Computed values

BaSn3 (space group P6_3/mmc) / r²SCAN / λ at the reflectance dip: 530 nm / minimum reflectance of the dip: 57 %